Computed values

LaFBr2 in P63/mmc, +1.5% uniaxial strain along [11-20]
functional: LDA
energy relative to the unstrained cell: 1.373 meV/atom
uniaxial stress, positive in tension: 1.174 GPa

AlCo2Si in Fm-3m, #225, +0.8% biaxial strain in the (110) plane
functional: MACE-MPA-0 (machine-learned potential)
energy relative to the unstrained cell: 1.746 meV/atom
mean in-plane stress, positive in tension: 3.143 GPa

Fr2AgAsCl6 in Fm-3m, +2.4% biaxial strain in the (001) plane
functional: MS-B86bl
energy relative to the unstrained cell: 0.329 meV/atom
mean in-plane stress, positive in tension: 0.125 GPa

Hf2ZrS6 in Cm, +1% uniaxial strain along [100]
functional: r²SCAN
energy relative to the unstrained cell: 0.666 meV/atom
uniaxial stress, positive in tension: 0.943 GPa

TeSe3O8 in Ama2, #40, -2% uniaxial strain along [010]
functional: PET-OMat-S+D3(BJ) (machine-learned potential)
energy relative to the unstrained cell: 0.564 meV/atom
uniaxial stress, positive in tension: -0.587 GPa

SnMgBr6 in R-3, #148, +3% biaxial strain in the (0001) plane
functional: LDA
energy relative to the unstrained cell: 5.664 meV/atom
mean in-plane stress, positive in tension: 1.098 GPa

ordered Si0.5Ge0.5O2 in P1, #1, +0.5% biaxial strain in the (100) plane
functional: r²SCAN
energy relative to the unstrained cell: 0.175 meV/atom
mean in-plane stress, positive in tension: 0.424 GPa

aluminium nitride in Fm-3m, #225, +1.2% biaxial strain in the (001) plane
functional: GGA-PBEsol
energy relative to the unstrained cell: 3.438 meV/atom
mean in-plane stress, positive in tension: 5.553 GPa

full-Heusler AlFeCo2, -1.5% uniaxial strain along [111]
functional: SevenNet-0 (machine-learned potential)
energy relative to the unstrained cell: 2.056 meV/atom
uniaxial stress, positive in tension: -3.873 GPa

ZnHgMgSe3 in P3m1, #156, -3% biaxial strain in the (11-20) plane
functional: r²SCAN
energy relative to the unstrained cell: 12.28 meV/atom
mean in-plane stress, positive in tension: -2.470 GPa

γ-dinickel orthosilicate, +0.8% biaxial strain in the (110) plane
functional: rigid-ion Morse (force field)
energy relative to the unstrained cell: 1.445 meV/atom
mean in-plane stress, positive in tension: 3.024 GPa

K2GeCl6 in I4/m, +4.5% shear strain between [100] and [001]
functional: PET-MAD-S 1.6 (machine-learned potential)
energy relative to the unstrained cell: 1.841 meV/atom
shear stress: 0.496 GPa

AlGaPSb in Pmm2, #25, +3% biaxial strain in the (010) plane, other dimensions held
functional: MS0
energy relative to the unstrained cell: 25.55 meV/atom
mean in-plane stress, positive in tension: 4.397 GPa

SnCdPb2Te4 in R3m, #160, +1% uniaxial strain along [0001]
functional: SevenNet-l3i5 (machine-learned potential)
energy relative to the unstrained cell: 0.372 meV/atom
uniaxial stress, positive in tension: 0.364 GPa

c-boron monoarsenide, +3.6% shear strain between [110] and [001]
functional: PET-OMat-S+D3(BJ) (machine-learned potential)
energy relative to the unstrained cell: 7.750 meV/atom
shear stress: 5.110 GPa

Al4NAs3 in Amm2, #38, +1% biaxial strain in the (001) plane
functional: mBEEF
energy relative to the unstrained cell: 1.451 meV/atom
mean in-plane stress, positive in tension: 1.272 GPa